Relaxed structures from a DFT study of these cases:
- B on Si's site with added H near the interface of HfO2 on Si(001)
- B on Si's site near the interface of HfO2 on Si(001)

They can include metastable forms and reference structures, such as a clean host or a free molecule. Learned potentials proposed many of the starting structures, and made any amorphous part.

A periodic cell (BH5Hf39O90Si103, charge +1, net moment 1 μB), relaxed in r2SCAN:
238
Lattice="10.8885 0 0 0 10.8885 0 -0.3885 -0.5417 31.6355" pbc="T T T"
O 1.309 9.356 0.159
O 1.168 4.152 0.282
Si 7.627 8.396 0.386
Si 0.144 10.491 0.389
Si 5.349 10.723 0.418
Si 2.391 3.086 0.536
Si 10.849 5.202 0.639
Si 7.426 3.191 0.73
Si 5.812 4.986 0.714
Si 2.376 8.228 0.68
Si 1.215 1.327 1.667
Si 9.309 9.495 1.689
Si 6.512 1.353 1.837
Si 9.279 4.044 1.915
Si 3.955 4.124 1.921
Si 6.673 6.808 1.891
Si 3.907 9.517 1.868
Si 1.117 6.761 1.96
Si 7.989 -0.005 3.103
Si 10.701 2.616 3.131
Si 2.526 0.03 3.167
Si 5.256 8.139 3.22
Si 10.605 8.167 3.194
Si 5.193 2.675 3.277
Si 2.561 5.457 3.264
Si 8.025 5.484 3.291
Si 9.326 1.322 4.528
Si 1.158 4.033 4.514
Si 1.129 9.54 4.51
Si 6.636 9.533 4.516
Si 3.844 1.335 4.617
Si 6.599 4.079 4.568
Si 3.881 6.823 4.612
Si 9.353 6.823 4.645
Si 5.259 -0.026 5.912
Si 10.667 -0.019 5.918
Si 2.487 2.715 5.944
Si 7.974 2.703 5.902
Si 5.235 5.433 5.947
Si 10.727 5.415 5.921
Si 2.487 8.186 5.917
Si 7.954 8.187 5.94
Si 6.604 1.348 7.28
Si 1.125 1.353 7.278
Si 3.855 4.078 7.301
Si 9.333 4.071 7.256
Si 1.165 6.794 7.296
Si 6.595 6.816 7.279
Si 3.875 9.52 7.265
Si 9.313 9.527 7.306
Si 2.512 -0.002 8.615
Si 5.222 2.701 8.646
Si 10.672 2.721 8.646
Si 7.971 5.445 8.606
Si 5.217 8.156 8.645
Si 7.949 -0.007 8.681
Si 2.517 5.447 8.693
Si 10.672 8.151 8.658
Si 6.59 4.107 9.947
Si 3.843 1.336 10.006
Si 9.318 1.378 10.012
Si 1.139 4.064 10.027
Si 3.888 6.814 10.044
Si 9.306 6.78 10.006
Si 1.169 9.53 9.977
Si 6.556 9.512 10.022
Si 10.72 0.017 11.342
Si 7.927 2.768 11.324
Si 5.175 -0.026 11.403
Si 2.501 2.693 11.4
Si 5.255 5.418 11.38
Si 10.671 5.436 11.392
Si 7.898 8.107 11.367
Si 2.521 8.207 11.383
Si 6.517 1.446 12.638
Si 9.316 9.514 12.577
Si 3.901 4.041 12.723
Si 9.26 4.098 12.73
Si 1.199 6.799 12.697
Si 1.156 1.344 12.801
Si 6.562 6.755 12.807
Si 3.827 9.533 12.848
Si 7.934 0.049 13.82
Si 10.662 8.18 13.956
Si 10.623 2.744 14.072
Si 2.594 5.437 14.066
Si 5.222 2.714 14.175
Si 7.942 5.404 14.205
Si 5.149 8.071 14.188
Si 2.517 0.058 14.289
Si 6.613 9.607 15.149
Si 9.202 1.329 15.293
Si 1.079 4.192 15.334
Si 9.404 6.82 15.39
Si 1.104 9.429 15.433
Si 6.583 4.024 15.605
Si 3.933 1.421 15.703
Si 3.859 6.659 15.682
H 1.885 3.306 16.227
Si 8.065 8.388 16.447
Si 10.32 -0.267 16.549
Si 0.253 5.914 16.702
Si 1.94 7.622 16.681
Si 5.535 0.007 16.771
Si 7.678 2.302 16.805
Si 5.119 5.102 17.15
O 9.151 9.523 17.179
O 6.643 1.111 17.337
B 3.394 2.671 17.313
O 6.959 7.652 17.334
O 4.114 3.823 17.667
O 10.623 0.432 18.002
H 8.382 2.858 17.985
O 5.002 9.901 17.969
H 2.116 8.035 18.091
O -0.027 5.385 18.193
O 2.594 2.215 18.309
O 5.723 5.712 18.537
Hf 5.99 7.984 19.073
Hf 9.269 10.228 19.302
Hf 1.069 1.397 19.443
O 7.751 8.975 19.406
O 1.71 10.287 19.526
O 3.926 7.869 19.571
Hf 3.706 9.986 19.722
O -0.241 2.834 19.751
O 8.619 6.133 19.842
O 8.137 0.892 19.877
O 4.402 1.026 19.997
O 6.037 2.997 20.045
Hf 10.156 4.842 19.972
Hf 4.011 3.143 20.242
O 10.152 8.737 20.289
O 2.532 4.531 20.487
Hf 6.875 4.923 20.465
O 5.523 9.667 20.622
O 8.566 3.757 20.668
O 6.561 7.093 20.745
O 10.549 0.381 20.755
Hf 6.314 0.826 20.807
O 2.13 1.948 21.069
O 4.861 5.038 21.075
Hf 3.363 6.591 21.141
Hf 8.429 7.835 21.163
Hf 9.259 1.989 21.388
O 0.397 5.272 21.536
Hf 0.89 9.572 21.479
O 1.555 7.638 21.574
O 2.978 10.05 21.642
O 7.636 9.928 21.885
O 7.356 1.919 22.194
O 4.094 2.859 22.273
Hf 1.703 3.798 22.289
O 4.455 7.645 22.325
O 9.176 6.337 22.407
O 6.948 4.919 22.506
O -0.178 2.817 22.551
O 5.281 0.435 22.661
Hf 3.236 0.852 22.751
O 10.207 8.729 22.828
Hf 5.725 9.09 22.773
O 3.068 5.423 22.936
Hf 0.197 6.759 22.997
Hf 5.057 4.52 23.239
O 7.457 7.965 23.224
O 1.105 -0.259 23.265
O 9.283 0.755 23.377
O 2.077 2.246 23.685
Hf 8.653 9.757 23.713
Hf 7.877 6.01 24.016
Hf 0.248 1.472 24.095
Hf 6.806 1.483 24.102
O 0.894 5.034 24.057
O 1.666 7.725 24.342
O 6.041 3.253 24.429
O 3.331 -0.268 24.495
O 5.767 5.996 24.51
O 6.719 10.347 24.454
O 9.967 6.657 24.832
O 5 8.585 24.754
Hf 2.647 5.988 24.952
O 3.701 4.237 25.093
O 8.579 4.425 25.21
Hf 1.688 9.57 25.271
O 0.283 2.859 25.542
O 5.145 1.334 25.579
O 8.918 9.62 25.698
O 0.762 0.397 25.801
O 8.038 1.514 25.752
Hf 10.547 4.801 25.766
O 7.685 7.056 25.832
Hf 4.813 10.272 25.898
Hf 5.707 7.249 26.1
Hf 4.407 2.989 26.414
O 1.439 5.658 26.547
O 3.689 6.834 26.487
Hf 9.445 7.771 26.569
O 0.388 8.699 26.742
Hf 7.819 3.292 26.834
O 3.084 9.483 26.791
O 5.958 4.194 26.901
O 6.26 9.195 27.05
Hf 8.042 -0.136 27.297
O 2.535 2.696 27.346
Hf 0.505 1.827 27.364
O 9.795 3.38 27.353
O 9.919 5.989 27.505
O 4.521 0.329 27.932
O 9.847 0.496 27.861
O 7.111 1.697 27.993
Hf 2.357 6.676 28.117
O 6.152 6.732 28.111
O 8.925 8.898 28.21
O 1.458 0.224 28.558
O 7.848 4.32 28.739
O 3.699 5.296 28.674
Hf -0.045 9.723 28.693
O 4.758 2.954 28.777
Hf 3.148 9.936 28.809
Hf 5.883 4.891 28.881
Hf 10.11 4.627 29.014
O 1.669 8.47 29.014
O 0.554 2.983 29.091
O 6.966 -0.44 29.189
Hf 2.529 3.632 29.154
O 1.223 5.376 29.184
O 4.41 8.449 29.244
Hf 6.389 8.484 29.168
Hf 5.665 1.166 29.268
O 7.493 7.368 30.502
O 10.203 10.256 30.509
O 4.43 -0.022 30.637
O 2.78 2.449 30.751
O 5.361 4.881 30.797
H 7.257 2.308 30.888
O 9.766 5.133 30.904
H 2.646 7.002 31.169
O 6.084 9.035 31.594

A periodic cell (BH5Hf39O90Si103, charge +2), relaxed in r2SCAN:
238
Lattice="10.8885 0 0 0 10.8885 0 -0.3885 -0.5417 31.6355" pbc="T T T"
O 1.325 9.351 0.167
O 1.176 4.144 0.296
Si 7.64 8.397 0.384
Si 0.155 10.482 0.384
Si 5.365 10.727 0.42
Si 2.402 3.081 0.532
Si 10.856 5.196 0.637
Si 7.442 3.186 0.728
Si 5.827 4.979 0.71
Si 2.393 8.221 0.673
Si 1.227 1.319 1.662
Si 9.324 9.489 1.691
Si 6.528 1.351 1.843
Si 9.289 4.038 1.919
Si 3.971 4.117 1.92
Si 6.686 6.803 1.889
Si 3.923 9.513 1.864
Si 1.131 6.755 1.955
Si 8.004 -0.011 3.104
Si 10.718 2.608 3.129
Si 2.54 0.022 3.163
Si 5.27 8.131 3.217
Si 10.621 8.16 3.192
Si 5.208 2.669 3.279
Si 2.575 5.45 3.26
Si 8.036 5.477 3.292
Si 9.334 1.323 4.524
Si 1.165 4.033 4.508
Si 1.137 9.54 4.506
Si 6.643 9.532 4.513
Si 3.849 1.335 4.612
Si 6.604 4.081 4.568
Si 3.888 6.824 4.608
Si 9.358 6.825 4.64
Si 5.267 -0.028 5.911
Si 10.677 -0.021 5.918
Si 2.496 2.714 5.944
Si 7.983 2.7 5.903
Si 5.241 5.433 5.947
Si 10.735 5.411 5.919
Si 2.496 8.184 5.916
Si 7.962 8.184 5.942
Si 1.125 1.361 7.273
Si 6.602 1.354 7.274
Si 3.853 4.086 7.296
Si 9.332 4.078 7.25
Si 1.163 6.801 7.289
Si 6.592 6.822 7.276
Si 3.875 9.528 7.26
Si 9.312 9.536 7.302
Si 2.514 0.001 8.616
Si 5.224 2.706 8.646
Si 10.673 2.726 8.648
Si 7.971 5.448 8.607
Si 5.218 8.161 8.646
Si 7.949 -0.002 8.682
Si 2.517 5.45 8.693
Si 10.674 8.154 8.66
Si 6.582 4.117 9.943
Si 3.837 1.351 10.001
Si 9.31 1.389 10.008
Si 1.131 4.077 10.023
Si 3.879 6.825 10.037
Si 9.298 6.792 10.002
Si 1.163 9.542 9.974
Si 6.548 9.524 10.019
Si 10.714 0.027 11.344
Si 7.922 2.778 11.329
Si 5.17 -0.016 11.406
Si 2.496 2.702 11.404
Si 5.248 5.427 11.38
Si 10.665 5.445 11.395
Si 7.892 8.117 11.371
Si 2.515 8.215 11.385
Si 6.505 1.461 12.635
Si 9.308 9.525 12.575
Si 3.891 4.055 12.72
Si 9.252 4.111 12.729
Si 1.192 6.808 12.696
Si 1.146 1.357 12.798
Si 6.553 6.766 12.803
Si 3.816 9.546 12.844
Si 7.927 0.06 13.829
Si 10.654 8.191 13.961
Si 10.614 2.756 14.078
Si 2.585 5.447 14.075
Si 5.215 2.725 14.18
Si 7.931 5.413 14.209
Si 5.139 8.079 14.191
Si 2.507 0.067 14.29
Si 6.598 9.618 15.143
Si 9.19 1.347 15.297
Si 1.067 4.205 15.336
Si 9.392 6.83 15.385
Si 1.095 9.441 15.433
Si 6.573 4.037 15.605
Si 3.92 1.432 15.692
Si 3.85 6.672 15.683
H 1.863 3.318 16.24
Si 8.05 8.399 16.458
Si 10.308 -0.256 16.554
Si 0.242 5.929 16.711
Si 1.932 7.638 16.687
Si 5.524 0.014 16.776
Si 7.666 2.316 16.817
Si 5.109 5.11 17.158
O 9.138 9.532 17.171
O 6.629 1.123 17.327
B 3.386 2.675 17.315
O 6.937 7.66 17.325
O 4.104 3.829 17.65
O 10.614 0.435 18.004
H 8.365 2.87 17.999
O 4.984 9.908 17.958
H 2.114 8.05 18.096
O -0.032 5.389 18.193
O 2.589 2.212 18.303
O 5.713 5.718 18.538
Hf 5.985 7.98 19.09
Hf 9.267 10.228 19.311
O 7.754 8.967 19.397
Hf 1.069 1.399 19.453
O 1.705 10.286 19.522
O 3.921 7.867 19.569
O 10.644 2.834 19.747
Hf 3.699 9.984 19.726
O 8.613 6.127 19.836
O 8.133 0.892 19.873
O 4.404 1.021 19.995
O 6.039 2.999 20.035
Hf 10.151 4.839 19.98
Hf 4.017 3.139 20.26
O 10.154 8.733 20.285
O 2.535 4.523 20.49
Hf 6.876 4.917 20.477
O 5.525 9.657 20.611
O 8.567 3.754 20.679
O 10.546 0.378 20.757
Hf 6.313 0.813 20.809
O 6.562 7.088 20.753
O 2.133 1.944 21.072
O 4.862 5.032 21.082
Hf 3.359 6.584 21.145
Hf 8.434 7.833 21.166
Hf 9.255 1.983 21.396
O 0.399 5.269 21.536
Hf 0.888 9.565 21.48
O 1.554 7.633 21.574
O 2.974 10.046 21.64
O 7.64 9.92 21.875
O 7.349 1.912 22.194
O 4.104 2.845 22.281
Hf 1.699 3.794 22.294
O 4.451 7.643 22.322
O 9.175 6.329 22.4
O 6.949 4.907 22.512
O -0.178 2.812 22.551
O 5.279 0.417 22.659
Hf 3.234 0.841 22.759
O 10.203 8.722 22.82
Hf 5.726 9.08 22.774
O 3.068 5.418 22.937
Hf 0.195 6.754 22.998
Hf 5.058 4.514 23.248
O 7.461 7.962 23.225
O 1.103 -0.266 23.266
O 9.282 0.752 23.372
O 2.076 2.24 23.686
Hf 8.653 9.754 23.714
Hf 7.879 6.005 24.017
Hf 0.247 1.465 24.097
Hf 6.804 1.479 24.105
O 0.893 5.028 24.055
O 1.661 7.719 24.342
O 6.045 3.251 24.443
O 3.328 -0.278 24.497
O 5.767 5.994 24.508
O 6.724 10.342 24.453
O 9.964 6.652 24.829
O 5.002 8.58 24.751
Hf 2.646 5.983 24.952
O 3.701 4.232 25.091
O 8.579 4.42 25.207
Hf 1.686 9.563 25.273
O 0.283 2.852 25.543
O 5.141 1.326 25.571
O 8.041 1.51 25.748
O 8.928 9.615 25.695
O 0.76 0.389 25.802
Hf 10.546 4.793 25.764
O 7.683 7.049 25.834
Hf 4.815 10.265 25.897
Hf 5.705 7.244 26.1
Hf 4.409 2.984 26.41
O 1.437 5.648 26.544
O 3.687 6.828 26.487
Hf 9.442 7.764 26.569
Hf 7.816 3.291 26.828
O 0.391 8.687 26.751
O 3.088 9.472 26.792
O 5.955 4.196 26.9
O 6.265 9.193 27.046
Hf 8.045 -0.136 27.292
O 2.536 2.693 27.343
Hf 0.506 1.822 27.365
O 9.793 3.373 27.352
O 9.919 5.982 27.503
O 4.52 0.328 27.927
O 9.849 0.489 27.863
O 7.109 1.697 27.983
Hf 2.345 6.668 28.111
O 6.15 6.732 28.111
O 8.921 8.891 28.208
O 1.46 0.217 28.559
O 7.846 4.318 28.738
O 3.694 5.299 28.679
Hf -0.042 9.715 28.686
O 4.757 2.955 28.775
Hf 3.152 9.928 28.802
Hf 5.881 4.89 28.876
Hf 10.104 4.618 29.01
O 1.678 8.462 29.018
O 0.554 2.977 29.092
Hf 2.53 3.629 29.148
O 6.972 -0.436 29.186
O 1.217 5.37 29.185
Hf 6.409 8.486 29.158
Hf 5.665 1.165 29.26
O 4.435 8.472 29.265
O 7.506 7.369 30.504
O 10.206 10.241 30.509
O 4.449 -0.005 30.652
O 2.787 2.449 30.75
O 5.365 4.878 30.799
H 7.283 2.301 30.893
O 9.764 5.12 30.908
H 2.663 6.995 31.164
O 6.106 9.043 31.613

A periodic cell (BH5Hf39O90Si103, charge -1, net moment 1 μB), relaxed in r2SCAN:
238
Lattice="10.8885 0 0 0 10.8885 0 -0.3885 -0.5417 31.6355" pbc="T T T"
O 1.334 9.363 0.155
O 1.186 4.161 0.278
Si 7.646 8.399 0.39
Si 0.158 10.487 0.391
Si 5.376 10.734 0.433
Si 2.398 3.084 0.546
Si 10.86 5.203 0.642
Si 7.444 3.191 0.739
Si 5.829 4.985 0.722
Si 2.397 8.234 0.685
Si 1.226 1.325 1.674
Si 9.33 9.493 1.7
Si 6.539 1.354 1.856
Si 9.299 4.044 1.924
Si 3.971 4.12 1.926
Si 6.692 6.81 1.894
Si 3.931 9.521 1.872
Si 1.135 6.763 1.96
Si 8.016 -0.004 3.117
Si 10.719 2.619 3.141
Si 2.548 0.03 3.171
Si 5.278 8.141 3.225
Si 10.629 8.167 3.203
Si 5.214 2.677 3.287
Si 2.58 5.459 3.267
Si 8.046 5.487 3.295
Si 9.352 1.324 4.544
Si 1.182 4.034 4.525
Si 1.156 9.541 4.521
Si 6.66 9.532 4.527
Si 3.865 1.335 4.628
Si 6.622 4.083 4.577
Si 3.904 6.824 4.62
Si 9.376 6.822 4.655
Si 5.283 -0.025 5.919
Si 10.698 -0.015 5.923
Si 7.998 2.706 5.91
Si 10.75 5.416 5.929
Si 2.514 8.186 5.923
Si 7.979 8.186 5.946
Si 2.511 2.716 5.95
Si 5.26 5.436 5.953
Si 6.63 1.349 7.291
Si 1.155 1.354 7.295
Si 3.884 4.077 7.309
Si 9.36 4.07 7.271
Si 1.193 6.794 7.308
Si 6.622 6.816 7.293
Si 3.902 9.521 7.279
Si 9.344 9.53 7.308
Si 2.543 0 8.625
Si 8 5.445 8.614
Si 7.984 -0.006 8.676
Si 5.25 2.703 8.651
Si 10.699 2.721 8.657
Si 2.547 5.445 8.693
Si 5.246 8.157 8.652
Si 10.701 8.159 8.654
Si 3.879 1.337 10.022
Si 9.345 1.373 10.026
Si 1.172 4.066 10.039
Si 6.623 4.102 9.962
Si 9.339 6.791 10.009
Si 1.196 9.531 9.988
Si 6.598 9.513 10.025
Si 3.916 6.811 10.052
Si 7.963 2.765 11.333
Si 5.231 -0.02 11.395
Si 10.747 0.014 11.353
Si 2.528 2.689 11.405
Si 5.286 5.419 11.379
Si 10.712 5.457 11.382
Si 7.933 8.108 11.37
Si 2.548 8.201 11.379
Si 9.345 9.507 12.6
Si 6.57 1.434 12.671
Si 3.928 4.046 12.729
Si 9.305 4.121 12.714
Si 1.223 6.811 12.722
Si 1.18 1.343 12.816
Si 6.597 6.752 12.815
Si 3.881 9.526 12.817
Si 7.974 0.03 13.852
Si 10.675 8.169 13.985
Si 10.662 2.786 14.068
Si 2.612 5.419 14.079
Si 2.566 0.015 14.25
Si 5.241 2.712 14.172
Si 7.983 5.399 14.197
Si 5.182 8.076 14.174
Si 6.648 9.581 15.181
Si 9.247 1.354 15.277
Si 1.192 4.123 15.384
Si 9.428 6.796 15.423
Si 1.133 9.423 15.429
Si 6.612 4.02 15.598
Si 3.908 1.441 15.691
Si 3.893 6.661 15.67
H 1.136 1.336 16.33
Si 0.037 0.315 16.461
Si 8.097 8.375 16.526
Si 0.319 5.861 16.697
Si 1.969 7.609 16.667
Si 5.538 0.018 16.764
Si 7.705 2.294 16.785
Si 5.149 5.111 17.13
O 6.653 1.118 17.329
B 3.373 2.719 17.301
O 6.92 7.625 17.345
O 9.088 9.42 17.29
O 4.127 3.845 17.659
H 8.395 2.853 17.974
O 5.005 9.926 17.991
O 10.594 0.49 18.071
H 2.139 8.024 18.077
O -0.012 5.403 18.211
O 2.619 2.27 18.349
O 5.732 5.687 18.553
Hf 5.975 7.956 19.067
Hf 9.255 10.164 19.173
Hf 1.066 1.4 19.432
O 7.684 8.966 19.486
O 1.712 10.291 19.505
O 3.904 7.854 19.582
Hf 3.696 9.975 19.711
O -0.23 2.846 19.78
O 8.136 0.844 19.871
O 8.612 6.141 19.85
O 4.39 1.011 20.039
O 6.017 2.994 20.034
Hf 10.15 4.846 19.958
Hf 4 3.132 20.213
O 10.132 8.728 20.261
Hf 6.852 4.914 20.443
O 2.518 4.527 20.492
O 8.549 3.748 20.629
O 5.472 9.648 20.668
O 10.57 0.383 20.762
Hf 6.325 0.78 20.806
O 6.539 7.064 20.756
O 2.127 1.95 21.081
O 4.842 5.031 21.078
Hf 3.337 6.58 21.135
Hf 8.412 7.826 21.14
Hf 9.251 1.972 21.34
O 0.379 5.262 21.54
Hf 0.85 9.58 21.455
O 1.526 7.632 21.574
O 2.931 10.06 21.642
O 7.55 9.971 21.943
O 7.348 1.917 22.171
O 4.086 2.855 22.271
Hf 1.682 3.778 22.274
O 4.42 7.629 22.337
O 9.154 6.318 22.416
O 6.931 4.908 22.5
O -0.2 2.798 22.553
O 5.273 0.443 22.687
Hf 3.238 0.863 22.722
O 10.148 8.71 22.795
Hf 5.685 9.079 22.779
O 3.048 5.404 22.939
Hf 0.173 6.751 22.986
Hf 5.044 4.504 23.225
O 7.424 7.959 23.225
O 1.046 -0.313 23.298
O 9.246 0.744 23.388
O 2.058 2.22 23.682
Hf 8.619 9.745 23.705
Hf 7.848 6.004 24.002
Hf 0.223 1.452 24.082
Hf 6.793 1.475 24.071
O 0.871 5.025 24.057
O 1.644 7.708 24.346
O 6.062 3.25 24.419
O 3.317 -0.281 24.48
O 5.737 5.985 24.511
O 6.678 10.348 24.513
O 9.949 6.653 24.834
O 4.968 8.566 24.765
Hf 2.628 5.969 24.939
O 3.682 4.215 25.097
O 8.558 4.425 25.204
Hf 1.672 9.569 25.243
O 0.252 2.844 25.534
O 5.108 1.347 25.568
O 8.018 1.509 25.748
O 8.899 9.61 25.693
O 0.754 0.393 25.809
Hf 10.523 4.79 25.755
O 7.658 7.045 25.836
Hf 4.811 10.275 25.879
Hf 5.681 7.236 26.103
Hf 4.372 2.977 26.429
O 1.416 5.632 26.541
O 3.663 6.809 26.492
Hf 9.423 7.762 26.56
O 0.366 8.691 26.738
Hf 7.785 3.285 26.807
O 3.075 9.471 26.779
O 5.926 4.19 26.899
O 6.24 9.187 27.058
Hf 8.015 -0.138 27.277
O 9.762 3.366 27.345
Hf 0.474 1.818 27.355
O 2.5 2.69 27.355
O 9.898 5.98 27.503
O 4.502 0.332 27.924
O 9.822 0.482 27.857
O 7.088 1.698 27.983
Hf 2.315 6.651 28.104
O 6.119 6.729 28.124
O 8.901 8.886 28.206
O 1.438 0.212 28.556
O 7.824 4.319 28.731
O 3.663 5.288 28.692
Hf -0.065 9.711 28.681
O 4.731 2.951 28.778
Hf 3.13 9.919 28.774
Hf 5.856 4.883 28.879
Hf 10.067 4.612 29.008
O 1.656 8.45 28.998
O 0.515 2.968 29.093
O 6.958 -0.434 29.18
Hf 2.489 3.621 29.163
O 1.186 5.36 29.181
Hf 6.394 8.488 29.171
Hf 5.646 1.162 29.266
O 4.419 8.484 29.278
O 7.508 7.375 30.503
O 10.204 10.235 30.509
O 4.462 0.01 30.663
O 2.767 2.435 30.749
O 5.371 4.873 30.801
H 7.266 2.306 30.896
O 9.761 5.118 30.906
H 2.661 7.008 31.17
O 6.109 9.045 31.6

A periodic cell (BH5Hf39O90Si103), relaxed in r2SCAN:
238
Lattice="10.8885 0 0 0 10.8885 0 -0.3885 -0.5417 31.6355" pbc="T T T"
O 1.327 9.364 0.157
O 1.182 4.16 0.277
Si 7.642 8.398 0.389
Si 0.153 10.49 0.391
Si 5.366 10.727 0.424
Si 2.395 3.085 0.543
Si 10.857 5.203 0.64
Si 7.438 3.191 0.732
Si 5.823 4.986 0.72
Si 2.389 8.232 0.68
Si 1.223 1.327 1.671
Si 9.324 9.495 1.696
Si 6.529 1.353 1.843
Si 9.293 4.044 1.918
Si 3.966 4.122 1.923
Si 6.687 6.81 1.892
Si 3.924 9.519 1.868
Si 1.129 6.763 1.957
Si 8.007 -0.002 3.107
Si 10.714 2.62 3.134
Si 2.543 0.031 3.164
Si 5.272 8.142 3.22
Si 10.623 8.168 3.197
Si 5.209 2.676 3.279
Si 2.574 5.461 3.262
Si 8.041 5.487 3.289
Si 9.344 1.325 4.534
Si 1.175 4.036 4.517
Si 1.15 9.542 4.512
Si 6.654 9.534 4.519
Si 3.86 1.336 4.619
Si 6.616 4.083 4.568
Si 3.898 6.825 4.613
Si 9.371 6.823 4.646
Si 5.277 -0.023 5.909
Si 10.691 -0.013 5.912
Si 2.506 2.718 5.939
Si 7.991 2.707 5.9
Si 5.254 5.437 5.943
Si 10.744 5.418 5.919
Si 2.508 8.189 5.914
Si 7.974 8.187 5.936
Si 1.147 1.357 7.282
Si 6.624 1.35 7.28
Si 3.877 4.079 7.298
Si 9.352 4.073 7.258
Si 1.187 6.796 7.296
Si 6.615 6.818 7.279
Si 3.897 9.524 7.268
Si 9.338 9.532 7.296
Si 2.536 0.004 8.611
Si 5.244 2.705 8.639
Si 10.692 2.725 8.642
Si 7.991 5.446 8.602
Si 5.244 8.162 8.639
Si 10.694 8.162 8.643
Si 7.977 -0.005 8.664
Si 2.541 5.448 8.679
Si 3.872 1.34 10.007
Si 9.34 1.374 10.007
Si 1.165 4.069 10.023
Si 6.614 4.104 9.95
Si 3.914 6.814 10.032
Si 9.327 6.796 9.993
Si 1.189 9.535 9.974
Si 6.593 9.516 10.015
Si 10.737 0.018 11.336
Si 7.957 2.761 11.318
Si 5.223 -0.014 11.384
Si 2.519 2.695 11.391
Si 5.279 5.426 11.367
Si 10.703 5.46 11.366
Si 7.927 8.111 11.364
Si 2.552 8.207 11.359
Si 9.337 9.516 12.588
Si 6.556 1.443 12.658
Si 3.92 4.051 12.709
Si 9.286 4.136 12.693
Si 1.203 6.833 12.691
Si 1.176 1.343 12.796
Si 6.588 6.756 12.805
Si 3.876 9.532 12.804
Si 7.959 0.031 13.846
Si 10.679 8.192 13.977
Si 10.622 2.756 14.051
Si 2.613 5.447 14.062
Si 2.558 0.017 14.238
Si 5.241 2.733 14.161
Si 7.969 5.397 14.195
Si 5.169 8.078 14.171
Si 6.638 9.579 15.171
Si 9.217 1.347 15.289
Si 1.052 4.245 15.272
Si 9.434 6.796 15.384
Si 1.128 9.441 15.433
Si 6.605 4.031 15.605
Si 3.896 1.459 15.651
Si 3.882 6.671 15.678
H 1.105 1.375 16.299
Si 0.029 0.332 16.463
Si 8.096 8.382 16.551
Si 0.32 5.904 16.747
Si 1.975 7.641 16.684
Si 5.533 0.022 16.769
Si 7.69 2.306 16.799
Si 5.143 5.119 17.138
O 6.632 1.13 17.326
B 3.382 2.712 17.31
O 6.912 7.63 17.338
O 9.099 9.423 17.283
O 4.119 3.849 17.634
H 8.385 2.856 17.987
O 4.979 9.933 17.969
O 10.601 0.496 18.07
H 2.151 8.052 18.092
O -0.026 5.409 18.228
O 2.614 2.259 18.329
O 5.719 5.698 18.555
Hf 5.977 7.946 19.095
Hf 9.266 10.167 19.186
Hf 1.069 1.405 19.453
O 7.699 8.956 19.474
O 1.713 10.291 19.506
O 3.907 7.851 19.582
Hf 3.695 9.976 19.718
O -0.23 2.85 19.778
O 8.602 6.131 19.848
O 8.141 0.841 19.871
O 4.406 1.007 20.028
O 6.028 3.001 20.025
Hf 10.14 4.843 19.994
Hf 4.018 3.127 20.255
O 10.139 8.726 20.266
O 2.529 4.518 20.501
Hf 6.861 4.907 20.468
O 5.486 9.635 20.65
O 8.556 3.742 20.666
O 10.572 0.38 20.759
Hf 6.332 0.759 20.813
O 6.545 7.063 20.772
O 2.14 1.946 21.089
O 4.85 5.025 21.095
Hf 3.34 6.575 21.148
Hf 8.42 7.834 21.156
Hf 9.253 1.958 21.364
Hf 0.858 9.575 21.464
O 0.393 5.264 21.55
O 1.534 7.631 21.578
O 2.942 10.053 21.641
O 7.564 9.952 21.93
O 7.343 1.9 22.179
O 4.108 2.84 22.291
Hf 1.688 3.779 22.29
O 4.424 7.629 22.34
O 9.163 6.317 22.409
O 6.94 4.899 22.516
O -0.192 2.797 22.554
O 5.272 0.415 22.684
Hf 3.235 0.845 22.746
O 10.159 8.713 22.8
Hf 5.694 9.071 22.791
O 3.055 5.402 22.947
Hf 0.181 6.753 22.998
Hf 5.052 4.505 23.248
O 7.44 7.958 23.232
O 1.066 -0.3 23.289
O 9.263 0.74 23.374
O 2.065 2.224 23.691
Hf 8.626 9.747 23.716
Hf 7.861 6.003 24.012
Hf 0.232 1.452 24.091
Hf 6.787 1.473 24.086
O 0.878 5.024 24.063
O 1.648 7.709 24.349
O 6.066 3.251 24.442
O 3.319 -0.291 24.491
O 5.75 5.989 24.516
O 6.694 10.343 24.506
O 9.953 6.653 24.835
O 4.98 8.567 24.768
Hf 2.634 5.972 24.952
O 3.692 4.22 25.104
O 8.568 4.423 25.208
Hf 1.675 9.562 25.264
O 0.262 2.844 25.54
O 5.108 1.338 25.565
O 8.026 1.507 25.743
O 8.913 9.61 25.697
O 0.754 0.388 25.81
Hf 10.532 4.788 25.764
O 7.668 7.046 25.84
Hf 4.81 10.269 25.894
Hf 5.691 7.236 26.112
Hf 4.383 2.976 26.434
O 1.423 5.638 26.548
O 3.671 6.815 26.495
Hf 9.431 7.76 26.57
O 0.375 8.685 26.747
Hf 7.793 3.285 26.811
O 3.078 9.471 26.791
O 5.934 4.193 26.904
O 6.248 9.186 27.06
Hf 8.024 -0.141 27.284
O 9.769 3.366 27.349
Hf 0.483 1.818 27.363
O 2.51 2.69 27.356
O 9.904 5.978 27.506
O 4.507 0.331 27.927
O 9.828 0.484 27.861
O 7.088 1.693 27.976
Hf 2.329 6.659 28.116
O 6.133 6.729 28.126
O 8.907 8.888 28.21
O 1.443 0.214 28.559
O 7.831 4.313 28.734
O 3.674 5.29 28.691
Hf -0.059 9.713 28.691
O 4.74 2.95 28.779
Hf 3.137 9.925 28.796
Hf 5.866 4.884 28.883
Hf 10.076 4.612 29.012
O 1.661 8.457 29.012
O 0.525 2.971 29.095
O 6.962 -0.435 29.185
Hf 2.499 3.625 29.163
O 1.195 5.364 29.185
Hf 6.394 8.487 29.176
Hf 5.653 1.163 29.267
O 4.416 8.469 29.267
O 7.507 7.371 30.504
O 10.2 10.244 30.512
O 4.446 -0.007 30.65
O 2.771 2.437 30.75
O 5.366 4.877 30.802
H 7.261 2.31 30.889
O 9.76 5.123 30.905
H 2.656 7.006 31.167
O 6.102 9.04 31.594
